Simulation summary

At the r2SCAN on r2SCAN+rVV10 geometries level, a surface Hf atom (bonded to 6 O, and to Cl of the adsorbate; 1.1 Å below the adsorbate-free surface's top heavy atom) beside reacted AlCl3 (split into AlCl2 (on Hf and O) and Cl (on Hf)) on bare m-HfO$_2$(001) surface (areal coverage of 0.95 per square nanometer) (remark: the surface is metastable, as it has a lower form; other products may be lower) shows a Bader charge on Hf in the ground state of 2.62 e and a Bader atomic charge q(Hf) in the core-hole final state, hole charge counted of 2.74 e.